Within r²SCAN, Al_Hf-Ti_Hf in HfO₂ (space group Pca2₁) (ground-state structure at each charge state q) (remark: not checked against measurements) is found to have a relaxation volume in charge state -1 with the Fermi level at the valence band maximum of -4.6 Å^3, a ΔV_rel (q = -1, EF = EC) of -6.4 Å^3, a biaxial strain coefficient of the formation energy ((001) plane, tensile strain positive) in charge state -1, Fermi energy at the valence-band maximum of 91 meV/% and a formation energy change per unit tensile strain under [100] uniaxial stress, q = -1, EF at the valence band maximum of -25 meV/%. The reaction O-H* + TiCp(OMe)3 → O-Ti(C5H5)(OMe)2* + MeOH (first ligand exchange) on hydroxylated anatase TiO₂(001) with 4.7 terminal OH/nm² (in-plane supercell area 1.28 nm²) was studied in r²SCAN+rVV10 (remark: not checked against measurements), where its E_ads of the unreacted molecule (negative = bound) equals -1.40 eV, its reaction energy with both reactants and products at infinite separation equals -0.54 eV, its reaction energy ΔE, separated reactants → separated products, at the most favorable site found equals -0.98 eV, its E_rxn with the gaseous product still adsorbed, relative to the separated reactants equals -1.01 eV and its energy required to desorb the gaseous product equals 0.47 eV.